According to DD-PBE0 on HSE06 geometries, an Ag dopant on an In site (AgIn) in bixbyite In2O3 (Ia-3, cubic) (charge +1, spin 1/2, on the In site with 6 O at a mean 2.18 Å, about Ci symmetry, nucleus: In with 6 O at 2.12 to 2.26 Å, 3.37 Å from the atom with the most spin, mean of 2 alike) (remark: the isotropic part lacks core polarization) has a Fermi contact hyperfine parameter a of ¹¹⁵In of -50.6 MHz and an axial hyperfine parameter b for indium-115 (with A∥ = a + 2b) of 0.73 MHz.